Calculated properties

When B19 VPt (Pmma) is calculated with BEEF-vdW, the near-Fermi-level density of states (DOS, window half-width ≈ 0.2 eV) is 1.038 states/eV per atom and the ⟨v_F⟩ is 3.107 10⁵ m/s.
We ran r²SCAN on the (110) face of Si2C (disilicon carbide) (P2/m, No. 10) (7.7 Å slab) and found that its surface energy σ is 1.65 J/m2.
We ran r²SCAN on a neutral native Ge interstitial (Ge_i) in GeSi2 (Pmna, No. 53) (24-atom cell, Si-rich growth conditions) and found that its formation enthalpy is 4.20 eV.
When CaSb2F12 (C2, No. 5) is calculated with LDA (remark: doubtful: it includes the strain energy of another functional's geometry), the ΔH_f is -2.59 eV per atom.
When an YLaCa2(110) slab (P4mm, No. 99) (10.5 Å slab) is calculated with HSE06, the theoretical bandgap energy is 0.00 eV.
We ran rSCAN on SnCs2Br3ClI2 (Fmm2, No. 42) (remark: doubtful: it includes the strain energy of another functional's geometry) and found that its enthalpy of mixing ΔH_mix from the I4/mmm end members Cs2SnBr4I2 and Cs2SnCl4I2 is 1.583 meV atom⁻¹.
When a (110)-oriented slab of AlCuNiTi (approximately 8 Å thick, with Co on the outermost Al sites) is calculated with PBEsol, the nearest-neighbor distance averaged over all atoms is 2.353 Å, the out-of-plane distance between the outermost atoms is 7.464 Å and the substituent–host nearest-neighbor distance in the film is 2.296 Å.
We ran r²SCAN on a VAgK2Cl6(10-10) slab (P-3m1, No. 164) (5.9 Å slab) and found that its electron affinity χ is 4.44 eV.
We ran HSE06 on BaAg2SnTeS2Se (P1) (remark: doubtful: it includes the strain energy of another functional's geometry) and found that its enthalpy of mixing ΔH_mix from the P1 end members BaAg2SnS3Se and BaAg2SnTe3Se is 21.68 meV atom⁻¹.
We ran LDA+U on an atomically thin sheet of CoTeI (C2/m, No. 12) (layer count 1) and found that its electron affinity χ is 4.30 eV.
We ran HSE06 on an AlY(001) slab (Cmcm, No. 63) (11.0 Å slab) and found that its near-Fermi-level density of states (DOS, window half-width ≈ 0.2 eV) is 0.616 states/eV per atom.
We ran HSE06 on a neutral native O interstitial (O_i) in NiCO5 (P1, No. 1) (supercell size: 35 atoms, reference: pure elements) (remark: doubtful: it includes the strain energy of another functional's geometry) and found that its formation enthalpy is 1.85 eV.
We ran HSE06 on a Pt4Rh4Ru(100) slab (I4/mmm, No. 139) (12.2 Å slab) (remark: doubtful: it includes the strain energy of another functional's geometry) and found that its surface energy σ is 2.28 J/m2.
When MgHg3SeTe3 (R3m) is calculated with r2SCAN+D3(BJ)+SOC, the theoretical energy separation between the highest filled and lowest empty states is 0.000 eV.
We ran vdW-DF-C09 on a neutral Al monovacancy (V_Al) (site 1 of 4) in Al4BaSe7 (Pc, No. 7) (supercell size: 24 atoms, reference: pure elements) (remark: doubtful: it includes the strain energy of another functional's geometry) and found that its formation enthalpy is 3.90 eV.
We ran AM05 on a neutral Ru-on-Al antisite in Hf6RuAl2 (P-62m) (27-atom cell, from the pure elements) (remark: doubtful: it includes the strain energy of another functional's geometry) and found that its formation enthalpy is 0.75 eV.
When an InCu3(100) slab (I4/mmm, No. 139) (7.6 Å slab) is calculated with PBEsol, the near-Fermi-level density of states (DOS, window half-width ≈ 0.2 eV) is 0.367 states/eV per atom.
When a Ba4PBiO(100) slab (I4mm, No. 107) (10.2 Å slab) is calculated with PBEsol, the electron affinity χ is 1.58 eV.
When a sheet of In2S3 (Cmc21) (2 layers) is calculated with r2SCAN-L, the electron affinity χ is 4.79 eV.
We ran BEEF-vdW on Sn substituting for Bi (site 2 of 2) in Bi3Se4 (R-3m) (1 in 12) (remark: doubtful: it includes the strain energy of another functional's geometry) and found that its substitution energy E_sub is -0.64 eV.
We ran PBEsol on AgK4Cl5 (I4, No. 79) and found that its volume is 28.2 Å³/atom.
We ran HSE06 on the (11-20) surface of NiAs-type CoSb (P63/mmc) (5.7 Å film) and found that its magnetization M is 0.70 Bohr magnetons per atom.
When neutral antisite In on the As sublattice (In_As) (site 2 of 3) in In7As3Sb4 (Cm, No. 8) (supercell size: 42 atoms, reference: pure elements) is calculated with PBEsol (remark: doubtful), the formation enthalpy is 1.56 eV.
We ran RS-DDH on Ge substituting for P (Ge_P) (site 2 of 2) in Na2CaP2O7 (disodium calcium diphosphate) (P-1, No. 2) (on 1 of 8 sublattice sites) (remark: doubtful) and found that its theoretical largest E_g near the Fermi energy is 4.885 eV.
When a neutral Fe monovacancy (V_Fe) (10-fold site) in Fe3GeTe2 (iron germanium telluride) (P6_3/mmc, No. 194) (supercell size: 36 atoms, reference: pure elements) is calculated with rVV10, the formation enthalpy is 0.34 eV.
We ran PBEsol on the (11-20) surface of TaNbN2 (P-6m2) (8.8 Å film) and found that its surface energy σ is 3.35 J/m2.
When In2Zr8C3N3 (P-3m1, No. 164) is calculated with r²SCAN, the a-axis lattice constant is 3.322 Å and the lattice constant c is 25.51 Å.
When a neutral Zr monovacancy (V_Zr) (site 2 of 3) in Zr5P2S4 (R-3m, No. 166) (supercell size: 33 atoms, reference: pure elements) is calculated with r2SCAN+D3(BJ)-ATM, the formation enthalpy is 2.33 eV.
We ran HSE06+D3(BJ) on an atomically thin sheet of BiTeSe4 (P2/m, No. 10) (layer count 1) and found that its near-Fermi-level density of states (DOS, window half-width ≈ 0.2 eV) is 0.411 states/eV per atom.
When Pb substituting for Fe (4-fold site) in magnetite (Fe3O4) (Fd-3m) (16.7% Pb) is calculated with LAK, the near-Fermi-level density of states (DOS, window half-width ≈ 0.4 eV) is 0.470 states/eV per atom, the spin polarization near the Fermi level is -84.62 %, the total spin moment per cell is 24.02 μ_B and the largest atomic spin magnetic moment is 4.101 μ_B.
We ran AM05 on Sn2PdPt3La2 (P3m1, No. 156) and found that its theoretical bandgap energy is 0.00 eV.
When an InCa3N3(0001) slab (P6_3/m, No. 176) (12.5 Å slab) is calculated with HSE06, the nearest-neighbor distance averaged over all atoms is 2.233 Å, the film thickness (nucleus to nucleus) is 10.66 Å and the separation of the closest pair of atoms is 2.087 Å.